r2SCAN+rVV10 run on C10H10N4O [#2] finished: volume per atom = 9 Å^3/atom